Relaxed structures from a DFT study of N on O's site near the interface of amorphous HfO2 on amorphous InGaZn4O7

They can include metastable forms and reference structures, such as a clean host or a free molecule. Learned potentials proposed many of the starting structures, and made any amorphous part.

A periodic cell (Ga11Hf40In11NO156Zn44, charge +2, net moment 1 μB), relaxed in HSE06:
263
Lattice="11 0 0 0 11 0 0 0 26.5684" pbc="T T T"
O 1.319 0.354 0.036
O 4.29 8.756 0.212
O 0.118 6.882 0.288
Zn 5.521 1.829 0.727
O 3.006 6.442 0.723
O 7.114 8.883 0.717
In 1.391 2.201 1.028
Zn 7.362 6.911 1.008
O 9.93 9.162 0.958
O 6.179 5.368 1.294
O 1.236 4.236 1.548
Zn 0.369 10.376 1.452
O 5.201 0.048 1.551
Zn 2.959 8.231 1.697
Zn 4.495 5.926 2.015
Zn 10.36 7.333 1.985
O 10.894 1.292 2.22
In 8.317 9.7 2.206
O 1.939 9.675 2.259
Zn 3.438 10.877 2.389
O 5.627 2.699 2.48
O 8.569 6.946 2.549
O 2.721 1.706 2.569
Zn 6.949 4.103 2.603
O 8.03 0.757 2.685
O 8.876 3.775 2.775
Ga 9.318 2.026 2.952
O 4.235 7.569 3.042
Zn 6.115 0.827 3.333
Zn 1.512 4.982 3.254
O 3.542 5.179 3.59
O 0.185 6.423 3.596
In 3.864 3.076 3.685
Zn 1.063 1.731 3.838
O 7.092 9.53 3.846
Zn 5.38 8.815 3.882
O 10.146 9.153 4.004
In 8.99 5.566 4.097
O 4.198 10.405 4.2
O 1.812 3.406 4.488
O 7.008 4.824 4.493
O 10.071 1.777 4.689
Ga 3.528 6.793 4.733
Ga 0.37 7.915 4.705
O 2.186 8.213 4.71
Zn 10.26 10.868 4.916
O 5.167 2.042 4.957
Zn 8.314 8.818 5.134
O 1.363 0.199 5.17
Ga 2.777 9.903 5.199
Zn 6.458 3.336 5.553
O 5.098 7.462 5.575
O 8.277 7.016 5.711
O 10.09 4.891 5.807
Zn 1.101 4.59 5.916
Zn 6.5 6.108 6.006
Zn 9.646 3.007 6.195
O 2.509 5.971 6.219
O 8.968 10.298 6.282
O 0.094 7.821 6.534
Zn 4.764 1.143 6.616
O 6.079 10.744 6.596
Ga 1.279 1.335 6.679
O 7.829 2.379 6.761
Zn 5.357 8.97 6.844
O 5.453 4.576 6.882
O 3.297 9.379 6.943
Ga 7.715 0.466 7.001
O 0.563 2.982 6.982
In 9.514 6.466 7.345
O 2.958 1.06 7.367
Zn 2.02 7.651 7.522
Zn 10.426 9.479 7.525
Zn 3.768 5.224 7.566
O 0.114 0.344 7.697
O 7.764 5.404 8.089
O 5.295 2.005 8.421
In 6.632 3.628 8.439
O 6.392 8.243 8.365
Ga 2.682 10.423 8.471
O 10.783 5.568 8.746
O 7.797 0.263 8.812
Zn 0.717 3.876 8.774
O 3.465 6.896 8.838
O 9.437 8.318 8.795
O 1.35 9.122 8.759
O 2.681 4.124 8.897
Zn 3.407 2.316 9.14
Ga 0.266 0.926 9.445
Zn 5.774 0.486 9.514
Zn 4.664 8.314 9.473
In 6.79 6.431 9.6
O 4.205 10.206 9.589
O 2.079 0.761 9.786
O 10.731 2.597 9.826
In 7.75 9.324 9.794
O 5.351 4.915 10.004
O 7.359 3.142 10.439
In 10.961 8.945 10.374
O 10.174 10.871 10.412
Zn 8.214 1.367 10.457
In 3.315 5.515 10.454
Ga 10.295 5.942 10.453
O 6.088 7.976 10.849
O 8.457 6.153 10.895
O 4.069 2.106 11.014
O 0.547 7.12 11.102
O 6.871 10.97 11.073
Zn 5.561 3.361 11.35
In 3.347 0.012 11.501
O 8.937 8.892 11.505
Zn 8.432 4.302 11.628
O 10.422 4.578 11.712
Zn 10.761 2.653 11.767
O 1.61 9.824 11.906
O 2.29 4.632 12.062
O 3.721 6.921 12.066
Zn 2.092 7.988 12.175
Zn 9.395 10.66 12.224
O 9.068 1.635 12.275
Zn 2.746 2.705 12.365
Zn 8.28 7.413 12.539
Ga 5.175 7.979 12.518
O 4.677 9.745 12.573
Zn 6.33 10.816 12.913
O 1.024 1.869 12.966
Zn 0.55 5.515 13.045
O 5.136 4.049 13.146
O 3.726 0.976 13.432
O 6.512 7.079 13.427
O 8.169 4.157 13.559
Zn 3.483 5.163 13.591
Zn 1.024 10.918 13.657
O 6.519 1.653 13.751
Ga 8.234 2.323 13.814
O 1.373 7.187 13.774
O 9.531 6.725 13.883
O 10.182 10.037 13.864
Zn 6.469 5.132 13.957
Zn 10.727 8.192 14.304
O 7.114 9.638 14.275
O 2.954 3.249 14.382
Hf 4.792 2.28 14.647
O 10.915 4.336 14.629
Zn 4.039 10.306 14.589
O 4.468 8.28 14.766
Hf 1.128 2.766 14.947
O 2.134 9.802 14.885
O 9.243 1.583 15.152
Hf 9.262 5.324 15.324
Hf 8.693 10.383 15.34
O 3.082 5.821 15.398
Hf 2.536 7.777 15.413
Hf 6.465 7.903 15.502
O 0.919 0.959 15.603
O 7.239 5.962 15.597
O 4.737 0.758 16.008
O 5.097 3.843 16.006
O 0.604 8.011 16.147
O 8.426 8.415 16.102
O 8.164 3.85 16.228
O 7.509 0.5 16.553
O 10.205 10.072 16.577
O 1.813 3.4 16.786
Hf 1.259 10.363 16.831
O 5.336 6.615 16.996
O 5.83 9.156 17.008
Hf 8.705 2.131 17.147
Hf 3.376 4.7 17.065
O 9.777 6.099 17.131
O 2.837 8.853 17.191
Hf 6.542 4.777 17.316
Hf 10.054 8.127 17.424
Hf 5.799 0.106 17.64
O 10.207 3.561 18.003
O 1.905 0.776 18.055
Hf 4.418 8.011 18.14
O 10.089 1.107 18.276
O 7.18 2.872 18.258
O 2.937 6.29 18.252
Hf 0.889 2.387 18.451
O 4.849 4.301 18.475
O 0.224 9.532 18.617
O 7.615 5.92 18.731
O 8.7 8.734 18.898
O 7.393 0.275 19.017
O 4.681 9.951 18.977
Hf 9.503 5.146 19.1
O 5.037 1.561 19.246
O 2.29 3.849 19.211
O 0.337 7.017 19.294
Hf 9.31 10.676 19.512
O 5.578 7.462 19.774
Hf 1.835 5.773 19.994
Hf 4.135 3.309 20.075
Hf 7.109 2.024 20.198
Hf 7.615 7.646 20.151
O 8.538 3.715 20.308
Hf 1.018 8.856 20.293
O 0.596 2.084 20.473
O 2.341 10.416 20.504
Hf 4.295 0.054 20.565
O 10.931 4.758 20.578
O 2.738 7.695 20.567
O 8.872 1.195 20.776
O 8.999 6.46 20.826
O 3.621 5.17 21.043
O 10.809 10.44 21.029
O 5.882 3.467 21.101
O 3.254 1.737 21.249
O 8.312 9.583 21.311
Hf 9.933 2.798 21.427
O 6.107 0.605 21.483
Hf 4.651 7.484 21.572
Hf 1.463 0.758 21.784
O 4.713 9.486 21.854
O 10.909 8.103 21.962
O 6.7 7.952 22.072
O 1.435 6.02 22.214
Hf 10.269 5.972 22.322
Hf 6.649 10.015 22.57
O 5.565 5.939 22.702
O 10.664 1.328 22.822
O 7.945 2.645 22.756
Hf 9.795 9.978 22.824
Hf 6.621 4.159 22.892
O 1.641 9.832 22.905
O 10.387 4.025 23.007
Hf 3.293 5.089 23.064
O 2.165 3.515 23.341
O 8.215 5.614 23.283
O 3.511 7.285 23.319
Hf 1.497 7.824 23.324
O 8.161 0.004 23.576
O 4.742 3.669 23.614
O 1.877 1.173 23.879
O 8.746 8.422 23.855
Hf 7.045 7.199 24.048
O 4.68 0.685 24.061
O 10.916 6.854 24.211
Hf 0.307 2.78 24.343
O 6.112 9.073 24.452
Hf 3.495 2.386 24.605
Hf 8.001 1.728 24.655
O 10.793 9.729 24.687
O 2.588 5.651 24.935
O 7.235 3.723 25.012
Hf 1.8 10.463 24.954
N 4.07 0.197 25.148
Zn 8.881 4.891 25.147
O 2.14 8.473 25.176
O 9.769 1.908 25.329
O 5.592 6.377 25.317
O 10.659 4.394 25.559
Hf 3.794 7.263 25.561
Hf 9.936 8.06 25.578
O 1.824 3.05 25.784
O 8.324 6.745 25.792
O 6.795 0.849 26.021
Zn 5.756 4.522 26.1
O 4.514 3.036 26.223
Hf 5.785 10.029 26.339
Hf 1.233 5.274 26.419

A periodic cell (Ga11Hf40In11NO156Zn44, charge +2, net moment 1 μB), relaxed in HSE06:
263
Lattice="11 0 0 0 11 0 0 0 26.5684" pbc="T T T"
O 5.02 3.122 0.038
O 4.69 0.58 0.571
O 3.022 6.536 0.62
O 10.843 7.024 0.605
In 1.368 2.657 0.75
Zn 10.911 10.95 0.97
O 6.385 9.091 1.074
O 9.659 9.496 1.059
O 1.838 9.978 1.074
Zn 7.258 7.243 1.197
Zn 5.881 1.991 1.382
O 1.406 4.593 1.38
O 6.161 5.65 1.433
Zn 2.921 8.405 1.401
In 7.909 10.46 1.643
Zn 3.27 0.196 1.865
O 10.752 1.685 1.943
Zn 4.356 5.977 1.994
O 7.685 1.447 2.24
Zn 10.131 7.915 2.237
O 2.518 1.916 2.379
Ga 9.177 2.392 2.741
O 8.832 4.163 2.706
O 5.44 3.171 2.826
Zn 6.859 4.445 2.776
O 8.351 7.352 2.85
O 4.107 7.788 2.846
Zn 5.485 9.034 2.898
Zn 1.402 5.223 3.153
Zn 0.887 1.907 3.639
O 3.402 5.415 3.631
O 6.989 10.02 3.629
In 3.63 3.215 3.721
O 0.079 6.561 3.663
O 4.032 10.567 3.67
O 10.275 9.217 3.979
In 8.976 5.769 4.149
Zn 5.74 0.391 4.393
O 1.624 3.575 4.36
O 9.892 1.888 4.455
O 2.186 8.411 4.597
Zn 8.252 8.802 4.579
O 7.068 4.898 4.691
Ga 3.521 6.999 4.687
Zn 10.165 10.988 4.739
Ga 0.405 7.986 4.802
O 1.347 0.399 5.02
Ga 2.806 10.119 5.002
O 4.845 2.067 5.106
Zn 6.232 3.382 5.472
O 5.045 7.452 5.611
O 8.246 7.232 5.71
O 10.011 4.992 5.842
Zn 0.997 4.7 5.874
Zn 9.516 3.099 6.064
Zn 6.484 6.182 6.112
O 8.891 10.402 6.088
O 2.379 6.095 6.242
O 6.04 10.891 6.327
Ga 1.191 1.387 6.618
O 0.072 7.899 6.594
O 7.736 2.435 6.702
Zn 5.371 9.024 6.726
O 3.44 9.787 6.724
Zn 4.637 1.243 6.837
Ga 7.695 0.534 6.925
O 0.427 3.017 6.888
O 5.335 4.546 6.902
In 9.434 6.564 7.337
Zn 10.203 9.574 7.359
O 2.807 1.243 7.464
Zn 3.678 5.273 7.527
O 0.107 0.32 7.667
Zn 1.859 7.526 7.651
O 7.633 5.512 7.997
O 6.339 8.333 8.313
In 6.579 3.652 8.406
Ga 2.692 10.486 8.408
O 5.249 2.021 8.524
O 7.72 0.26 8.728
Zn 0.633 3.873 8.706
O 10.71 5.587 8.716
O 9.401 8.396 8.729
O 1.483 9.109 8.75
O 2.598 4.158 8.909
O 3.446 6.883 8.855
Zn 3.309 2.36 9.231
Ga 0.278 0.908 9.425
Zn 4.641 8.332 9.416
O 4.222 10.24 9.53
Zn 5.781 0.517 9.595
In 6.761 6.428 9.625
O 2.066 0.728 9.838
In 7.711 9.331 9.774
O 10.766 2.577 9.858
O 5.349 4.892 10.021
In 10.951 8.934 10.25
Zn 8.274 1.366 10.417
O 7.38 3.13 10.391
O 10.152 10.853 10.363
In 3.311 5.483 10.473
Ga 10.313 5.901 10.464
O 6.09 7.983 10.813
O 8.464 6.1 10.873
O 0.569 7.129 10.999
O 4.055 2.1 11.059
O 6.944 10.975 11.078
Zn 5.582 3.344 11.356
O 8.946 8.849 11.462
In 3.39 10.985 11.494
Zn 8.461 4.25 11.633
O 10.467 4.545 11.724
Zn 10.831 2.606 11.828
O 1.656 9.802 11.898
O 3.744 6.911 12.037
O 2.319 4.59 12.121
Zn 2.095 7.945 12.092
Zn 9.399 10.607 12.207
O 9.117 1.605 12.263
Zn 2.775 2.645 12.481
Zn 8.316 7.372 12.53
Ga 5.196 7.959 12.514
O 4.744 9.735 12.519
Zn 6.375 10.785 12.933
O 1.026 1.793 13.145
Zn 0.592 5.476 13.083
O 5.175 4.018 13.157
O 6.534 7.042 13.417
O 3.785 0.933 13.464
O 8.215 4.101 13.562
Zn 3.525 5.105 13.642
Zn 1.067 10.803 13.558
O 1.411 7.201 13.726
O 6.571 1.613 13.764
Ga 8.293 2.267 13.831
O 9.582 6.656 13.848
O 10.233 9.997 13.844
Zn 6.511 5.077 14.002
Zn 10.741 8.139 14.313
O 7.189 9.604 14.287
O 3.014 3.193 14.44
Hf 4.869 2.248 14.7
O 0.001 4.316 14.675
O 4.508 8.33 14.742
Zn 4.079 10.327 14.663
O 2.109 9.96 15.011
O 9.302 1.491 15.143
Hf 1.183 2.771 15.098
Hf 9.306 5.278 15.34
O 3.144 5.865 15.415
Hf 2.572 7.8 15.373
Hf 8.778 10.341 15.368
Hf 6.534 7.873 15.498
O 7.303 5.917 15.619
O 5.218 3.821 15.996
O 4.836 0.722 16.055
O 0.655 7.901 16.115
O 8.507 8.339 16.072
O 8.27 3.764 16.232
O 0.82 1.249 16.263
O 7.619 0.424 16.619
O 10.302 9.991 16.592
O 1.99 3.485 16.845
O 5.353 6.501 17.006
O 5.93 9.062 17.034
Hf 1.328 10.323 16.994
Hf 3.525 4.786 17.122
O 9.841 6.013 17.138
Hf 8.849 2.053 17.202
O 2.908 8.741 17.19
Hf 6.668 4.661 17.362
Hf 10.11 8.029 17.413
Hf 5.909 0.042 17.706
O 10.327 3.467 18.046
Hf 4.507 7.91 18.175
O 2.111 0.565 18.319
O 7.324 2.789 18.302
O 10.155 0.966 18.365
Hf 1.023 2.219 18.375
O 4.963 4.214 18.488
O 3.055 6.232 18.454
O 0.368 9.305 18.645
O 7.732 5.794 18.762
O 8.787 8.591 18.899
O 4.741 9.85 18.977
O 7.492 0.166 19.095
O 5.19 1.438 19.247
Hf 9.65 5.054 19.172
O 2.344 3.717 19.276
O 0.354 6.726 19.378
Hf 9.379 10.542 19.608
O 5.6 7.327 19.845
Hf 4.224 3.164 20.062
Hf 1.868 5.542 20.166
Hf 7.682 7.51 20.183
Hf 7.231 1.929 20.307
O 8.692 3.558 20.363
Hf 1.091 8.657 20.387
O 0.62 1.882 20.458
Hf 4.396 10.912 20.597
O 10.966 4.563 20.748
O 2.462 10.146 20.797
O 8.991 1.05 20.901
O 9.019 6.294 20.925
O 2.704 7.424 20.861
O 3.329 1.612 21.067
O 5.936 3.365 21.134
O 10.94 10.245 21.084
O 3.558 4.783 21.327
O 8.444 9.405 21.272
O 6.188 0.49 21.5
Hf 10.052 2.671 21.517
Hf 4.723 7.316 21.717
Hf 1.593 0.714 21.795
O 4.897 9.335 21.809
O 0.029 7.836 22.042
O 6.82 7.798 22.081
O 1.407 5.689 22.394
Hf 10.204 5.794 22.483
Hf 6.837 9.877 22.497
O 7.888 2.493 22.735
O 5.703 5.851 22.823
O 1.677 2.796 22.871
Hf 10.073 9.799 22.948
O 10.913 0.97 23.047
Hf 6.536 4.004 23.002
O 10.312 3.826 23.216
Hf 2.856 4.303 23.186
O 1.363 9.604 23.328
Hf 1.586 7.515 23.414
O 3.617 7.568 23.45
O 3.183 0.753 23.5
O 8.294 5.441 23.486
O 8.371 10.825 23.513
O 4.653 3.425 23.72
O 8.949 8.177 23.762
Hf 7.157 7.078 24.072
O 6.252 8.979 24.355
O 5.807 0.805 24.534
Hf 0.423 2.394 24.52
O 10.902 6.566 24.46
Hf 7.833 1.421 24.6
N 3.212 0.137 24.651
O 2.57 5.61 24.752
Zn 9.146 4.11 24.93
O 7.198 3.554 25.015
O 10.608 9.744 25.048
Hf 4.257 2.002 25.182
O 9.539 2.099 25.257
O 2.372 2.836 25.389
O 5.674 6.334 25.378
Hf 3.909 7.167 25.422
O 1.756 7.962 25.427
Hf 1.649 10.011 25.442
Hf 9.847 7.995 25.661
O 0.066 4.098 25.762
Hf 5.696 10.196 25.923
O 8.089 7.172 25.999
O 0.861 0.895 26.052
O 4.016 8.996 26.227
O 7.49 0.168 26.278
Zn 6.088 4.643 26.274
Hf 1.136 5.77 26.304

A periodic cell (Ga11Hf40In11NO156Zn44, charge +1), relaxed in HSE06:
263
Lattice="11 0 0 0 11 0 0 0 26.5684" pbc="T T T"
O 7.004 0.695 0.017
In 2.507 2.619 0.507
O 2.976 6.571 0.559
O 10.889 7.059 0.636
Zn 10.829 0.018 0.783
O 4.406 0.308 0.927
O 9.483 9.518 0.933
O 6.298 9.108 0.981
Zn 7.21 7.208 1.131
O 1.709 9.968 1.082
Zn 5.758 1.909 1.165
O 1.596 4.403 1.2
Zn 2.652 8.337 1.35
O 6.079 5.612 1.374
In 7.784 10.462 1.692
Zn 4.295 5.997 1.966
Zn 10.032 7.943 2.198
Zn 2.954 10.963 2.248
O 10.332 1.143 2.292
O 2.478 1.837 2.433
O 5.221 3.183 2.485
O 8.699 3.954 2.739
Zn 6.74 4.339 2.708
O 7.351 1.245 2.787
O 8.334 7.192 2.762
O 3.944 7.794 2.763
Zn 5.378 8.948 2.927
Ga 8.95 2.183 3.026
Zn 1.379 5.098 2.976
Zn 0.737 1.94 3.443
O 3.368 5.374 3.593
O 0.087 6.409 3.646
O 6.944 9.766 3.61
In 3.609 3.182 3.74
O 4.037 10.524 3.83
O 10.226 9.093 3.929
In 8.925 5.656 4.091
Zn 5.933 0.456 4.232
O 1.548 3.531 4.269
O 6.955 4.885 4.595
O 2.129 8.377 4.601
Zn 8.241 8.755 4.643
Zn 10.213 10.934 4.625
O 9.847 1.88 4.671
Ga 3.436 6.953 4.667
Ga 0.366 7.871 4.756
O 1.317 0.326 4.995
O 4.915 2.139 5.032
Ga 2.773 10.055 5.108
O 5 7.474 5.495
Zn 6.288 3.398 5.562
O 8.194 7.15 5.697
Zn 0.956 4.691 5.774
O 9.962 4.966 5.834
Zn 6.411 6.2 6.006
O 8.885 10.358 6.022
Zn 9.53 3.087 6.193
O 2.363 6.061 6.196
O 6.04 10.905 6.224
Ga 1.167 1.375 6.55
O 0.042 7.864 6.561
Zn 4.653 1.249 6.742
Zn 5.361 9.015 6.679
O 7.715 2.431 6.758
O 3.403 9.646 6.803
Ga 7.695 0.498 6.886
O 0.494 3.04 6.886
O 5.364 4.609 6.928
In 9.416 6.535 7.325
Zn 10.205 9.566 7.326
O 2.816 1.177 7.361
Zn 3.66 5.279 7.513
O 0.055 0.349 7.62
Zn 1.845 7.549 7.624
O 7.699 5.448 8.078
O 6.294 8.314 8.276
In 6.576 3.647 8.45
Ga 2.68 10.479 8.416
O 5.221 2.019 8.47
O 7.674 0.231 8.693
Zn 0.662 3.903 8.689
O 10.749 5.624 8.708
O 9.374 8.407 8.71
O 1.414 9.137 8.729
O 3.419 6.886 8.795
O 2.624 4.157 8.92
Zn 3.31 2.345 9.195
Ga 0.254 0.934 9.371
Zn 4.619 8.318 9.43
Zn 5.748 0.528 9.58
In 6.778 6.441 9.617
O 4.189 10.233 9.569
O 2.05 0.764 9.78
O 10.718 2.603 9.786
In 7.692 9.339 9.768
O 5.367 4.905 10.057
In 10.915 8.962 10.241
O 10.121 10.906 10.344
Zn 8.277 1.327 10.437
O 7.374 3.098 10.421
In 3.325 5.524 10.463
Ga 10.32 5.926 10.452
O 6.143 8.023 10.794
O 8.478 6.11 10.886
O 4.073 2.081 11.035
O 0.536 7.171 11.025
O 6.912 10.99 11.064
Zn 5.579 3.334 11.381
O 8.962 8.888 11.46
In 3.368 10.978 11.521
Zn 8.476 4.25 11.619
Zn 10.799 2.606 11.748
O 10.49 4.554 11.692
O 3.731 7.116 11.807
O 1.612 9.861 11.929
O 2.397 4.639 12.143
Zn 2.044 7.999 12.139
Zn 9.484 10.611 12.247
O 9.118 1.583 12.305
Zn 2.776 2.66 12.416
Zn 8.354 7.398 12.528
Ga 5.212 7.97 12.503
O 4.773 9.753 12.579
Zn 6.431 10.788 12.942
O 1.049 1.834 12.973
Zn 0.611 5.428 13.081
O 5.178 3.988 13.202
O 6.567 7.042 13.372
O 3.783 0.926 13.467
O 8.219 4.083 13.545
Zn 1.081 10.846 13.701
O 6.588 1.601 13.816
Zn 3.503 4.979 13.764
O 1.451 7.111 13.752
Ga 8.316 2.255 13.884
Zn 6.53 5.101 13.93
O 9.582 6.655 13.871
O 10.233 9.952 13.902
O 7.218 9.595 14.308
O 2.975 3.137 14.43
Zn 10.785 8.094 14.353
O 10.96 4.25 14.628
Zn 4.111 10.238 14.594
Hf 4.85 2.201 14.715
O 4.55 8.177 14.715
O 2.223 9.701 14.896
Hf 1.135 2.649 14.996
O 9.351 1.527 15.22
Hf 9.286 5.228 15.31
Hf 2.622 7.685 15.408
Hf 8.797 10.301 15.427
O 3.116 5.725 15.51
Hf 6.551 7.854 15.518
O 0.999 0.815 15.616
O 7.274 5.887 15.579
O 4.817 0.666 16.054
O 5.112 3.745 16.093
O 8.502 8.33 16.142
O 8.197 3.744 16.241
O 0.685 7.908 16.163
O 7.586 0.444 16.601
O 10.3 9.944 16.681
O 1.852 3.256 16.805
Hf 1.354 10.209 16.865
O 5.45 6.572 17.041
O 5.915 9.098 17.03
O 9.804 5.983 17.084
Hf 3.397 4.582 17.196
O 2.96 8.722 17.178
Hf 8.767 2.067 17.268
Hf 6.622 4.725 17.378
Hf 10.155 7.968 17.506
Hf 5.886 0.062 17.701
O 2.005 0.61 18.091
O 10.289 3.46 18.074
Hf 4.528 7.924 18.191
O 10.192 0.988 18.323
O 7.324 2.922 18.4
O 3.016 6.208 18.381
Hf 0.964 2.214 18.496
O 4.935 4.276 18.541
O 0.461 9.264 18.679
O 7.733 5.867 18.778
O 8.813 8.666 18.972
O 4.767 9.873 19.013
O 7.551 0.349 19.07
O 5.109 1.489 19.236
O 2.388 3.759 19.157
Hf 9.641 5.078 19.169
O 0.217 6.649 19.214
Hf 9.381 10.62 19.657
O 5.615 7.391 19.884
Hf 4.22 3.217 20.121
Hf 1.861 5.631 20.076
Hf 7.688 7.573 20.227
Hf 7.298 2.058 20.377
O 0.757 1.853 20.48
O 8.755 3.631 20.484
Hf 1.136 8.829 20.459
Hf 4.435 10.998 20.611
O 0.04 4.582 20.7
O 2.721 7.497 20.734
O 2.493 10.287 20.797
O 9.058 1.174 20.931
O 9.002 6.335 20.951
O 5.959 3.521 21.091
O 10.937 10.358 21.114
O 3.436 1.666 21.316
O 3.432 4.792 21.296
O 8.448 9.576 21.353
O 6.242 0.558 21.459
Hf 10.249 2.735 21.53
Hf 4.717 7.463 21.74
O 4.884 9.471 21.904
Hf 1.657 0.719 22.031
O 10.993 7.9 22.003
O 6.832 7.935 22.13
O 1.348 5.796 22.381
Hf 10.181 5.852 22.497
Hf 6.828 10.008 22.593
O 7.678 2.529 22.801
O 1.45 2.871 22.756
O 5.644 6.003 22.816
Hf 6.476 4.164 22.972
Hf 10.05 9.962 23
O 10.822 1.058 23.076
O 10.192 3.905 23.206
Hf 2.665 4.369 23.169
O 1.328 9.69 23.217
O 3.523 7.649 23.401
O 4.579 3.542 23.536
O 8.224 5.532 23.508
Hf 1.485 7.629 23.451
O 8.327 10.932 23.681
O 8.947 8.354 23.849
O 2.683 0.639 23.921
Hf 7.17 7.194 24.158
O 5.73 0.692 24.307
O 10.843 6.659 24.44
O 6.244 9.045 24.455
Hf 7.697 1.593 24.615
Hf 0.327 2.463 24.617
Hf 4.109 1.892 24.657
O 2.455 5.742 24.716
Zn 9.028 4.241 24.949
O 2.329 3.134 25.031
O 7.033 3.65 25.038
O 10.718 9.928 25.101
O 9.421 2.151 25.298
O 5.621 6.39 25.389
Hf 3.832 7.199 25.359
O 1.676 8.163 25.396
Hf 1.947 10.285 25.398
O 10.88 4.231 25.682
Hf 9.922 8.163 25.704
Hf 5.516 10.266 25.921
O 8.16 7.214 26.002
O 3.856 9.092 25.983
O 0.949 1.11 26.112
N 3.675 0.58 26.264
Zn 5.795 4.593 26.259
Hf 1.053 5.714 26.281
O 4.64 3.007 26.389
